DFT results

yttrium scandium carbide (YSc3C2) (space group R-3m, #166) / LDA (VWN) (remark: doubtful: it includes the strain energy of another functional's geometry) / energy of mixing ΔE_mix (reference states: Y2C and Sc2C, both in space group R-3m) 17.45 meV per atom
yttrium scandium carbide (Y3ScC2) (space group R-3m, #166) / LDA (VWN) (remark: doubtful: it includes the strain energy of another functional's geometry) / energy of mixing ΔE_mix (reference states: Y2C and Sc2C, both in space group R-3m) 16.60 meV per atom